Calculated properties

## RhTi$_{5}$ (P4/mmm, tetragonal), point defect W$_{\mathrm{Ti}}$ (next to 1 Rh and 12 Ti), on 1 of 20 sublattice sites
MS-PBEl results
near-Fermi-level density of states (DOS, window half-width ≈ 0.4 eV): 1.254 states/eV per atom

## ZrNiCuSi2 (I-4m2), Nb substituting for Zr, 1 in 5
LDA results
near-Fermi-level density of states (DOS, window half-width ≈ 0.4 eV): 0.295 states/eV per atom

## Pt4NiCu11 (Fmmm)
HSE06 results
near-Fermi-level density of states (DOS, window half-width ≈ 0.4 eV): 0.348 states/eV per atom

## Y$_{3}$Ca (P$\bar{6}$m2, hexagonal), point defect Sr$_{\mathrm{Y}}$ (next to 12 Y), on 1 of 27 sublattice sites
r2SCAN results
near-Fermi-level density of states (DOS, window half-width ≈ 0.4 eV): 1.630 states/eV per atom

## Hf$_{6}$C$_{5}$ (R$\bar{3}$m, rhombohedral), neutral point defect V$_{\mathrm{C}}$ (5-fold site), supercell of 33 atoms
HSE12s results
near-Fermi-level density of states (DOS, window half-width ≈ 0.4 eV): 0.286 states/eV per atom

## ZnCuAgY$_{3}$Mg$_{3}$ (P$\bar{6}$, hexagonal), neutral point defect Zn$_{\mathrm{i}}$, supercell of 27 atoms
HISS results
remark: doubtful: a label or description may not fit the structure that was computed
near-Fermi-level density of states (DOS, window half-width ≈ 0.4 eV): 0.550 states/eV per atom

## ScZrAuZn (P4mm), Y substituting for Zr, 1 in 8
r2SCAN results
near-Fermi-level density of states (DOS, window half-width ≈ 0.4 eV): 0.783 states/eV per atom

## Ga$_{2}$Pd$_{3}$Ba (P6/mmm, hexagonal), neutral point defect V$_{\mathrm{Ga}}$, supercell of 36 atoms
optPBE-vdW results
near-Fermi-level density of states (DOS, window half-width ≈ 0.4 eV): 0.337 states/eV per atom

## IrWNbO$_{9}$ (P3, trigonal), neutral point defect H$_{\mathrm{i}}$, supercell of 36 atoms
HSE03 results
near-Fermi-level density of states (DOS, window half-width ≈ 0.4 eV): 0.270 states/eV per atom

## tungsten tetraboride (P6$_{3}$/mmc, hexagonal), neutral point defect B$_{\mathrm{i}}$, supercell of 40 atoms
HSE06 results
near-Fermi-level density of states (DOS, window half-width ≈ 0.4 eV): 0.119 states/eV per atom

## HfCuZn (P31m)
HSE06 results
near-Fermi-level density of states (DOS, window half-width ≈ 0.4 eV): 0.472 states/eV per atom

## Ni3Cu3S8 (R-3m), Au substituting for Cu (6-fold site), 1 in 6
rev-vdW-DF2 results
near-Fermi-level density of states (DOS, window half-width ≈ 0.4 eV): 0.646 states/eV per atom

## NiAs-type TiSe (P63/mmc), Sn substituting for Ti, 1 in 18
HSE06 results
near-Fermi-level density of states (DOS, window half-width ≈ 0.4 eV): 0.454 states/eV per atom

## ZrTi2Te6 (P-31m), Ta substituting for Ti, 1 in 6
r2SCAN+rVV10 results
near-Fermi-level density of states (DOS, window half-width ≈ 0.4 eV): 0.440 states/eV per atom

## TlSe-type GaInSe$_{2}$, point defect Hg$_{\mathrm{Ga}}$, on 1 of 8 sublattice sites
PBEsol results
near-Fermi-level density of states (DOS, window half-width ≈ 0.4 eV): 0.211 states/eV per atom

## La4GaSb (C2/c), neutral La-on-Sb antisite, 24-atom cell
HSEsol results
near-Fermi-level density of states (DOS, window half-width ≈ 0.4 eV): 0.867 states/eV per atom